Simulation summary

LuYN2 (space group R-3m) | DFT (r2SCAN) | shortest Lu–N bond length: 2.39 Å | shortest Y–N bond length: 2.43 Å